| Compound | Symmetry | Functional | Polycrystalline shear modulus in the Voigt-Reuss-Hill approximation [GPa] | Modulus of elasticity (Hill average) [GPa] | Elastic constant C11 [GPa] | Elastic constant C12 [GPa] | Elastic constant C13 [GPa] | Elastic constant C33 [GPa] |
|---|---|---|---|---|---|---|---|---|
| rhombohedral Y3As2 | R-3m | MACE-MPA-0 (machine-learned potential) | 26.95 | 69.97 | 103.7 | 32.61 | 38.19 | 94.81 |